DFT results

CaRhSb (Pnma) | DFT-r2SCAN | N(E$_F$) with SOC 0.57 per eV per atom
CsUCl$_4$ (C2/c) | r²SCAN+U | effective density of states for holes at room temperature 6.9e+19 per cm³ | energy separation to the next valence band of the same spin 0.09 eV | energy spacing ΔE between the α- and β-spin valence-band tops 2.26 eV
La$_4$MnSi$_3$O$_{13}$ (P6$_3$) | r²SCAN+U shifted to the HSE06 gap | RI (long-wavelength limit) 1.85 | optical permittivity ε$_{opt}$ 3.43 | refractive index n (λ = 589 nm) 1.88 | birefringence in the long-wavelength limit 0.015 | Δn(589 nm) 0.016 | Abbe's number 51
Bi$_2$FeInO$_6$ (R3) | r²SCAN+U | m$_n$* parallel to the (001) plane 19 m_e | electron m* (∥ c) 11 m_e
Rb$_2$Re$_3$Se$_6$ (C2/c) | r²SCAN with spin–orbit coupling | spin splitting of the valence band 0.00 meV | valence-band spin-splitting coefficient α 0.00 eV Å | conduction-band spin splitting Δ$_c$ 0.00 meV | conduction-band spin-splitting coefficient α 0.00 eV Å
La2IrCu3Sn4 (P-4m2) | DFT-r2SCAN | electronic DOS at the Fermi energy 0.47 per eV per atom
La$_3$Co$_3$Sb (P2$_1$/m) | DFT-r2SCAN | electron occupation of the 5s subshell per antimony atom 1.5 | antimony 5s band centre (filled states only, Fermi level at zero) -9.05 eV | electron occupation of the 5p subshell per antimony atom 3.8 | antimony 5p band centre (filled states only, Fermi level at zero) -2.29 eV
YPd$_2$Zn$_2$ (P2$_1$/m) | DFT-r2SCAN | electron occupation of the 4d subshell per yttrium atom 2.2 | yttrium 4d band centre (filled states only, Fermi level at zero) -2.69 eV | electron occupation of the 4d subshell per palladium atom 9.5 | palladium 4d band centre (filled states only, Fermi level at zero) -3.31 eV | electron occupation of the 3d subshell per zinc atom 10 | zinc 3d band centre (filled states only, Fermi level at zero) -7.38 eV